Calculated properties

| Formula | Space group | System | Method | Calculated VBM–CBM gap [eV] |
|---|---|---|---|---|
| monoclinic V2PtSe6 | C2/m, no. 12 | - | HISS | 0.00 |
| monoclinic Ga6PAs5 | C2, no. 5 | (100) surface plane, film thickness 11.9 Å | r2SCAN+SOC | 1.21 |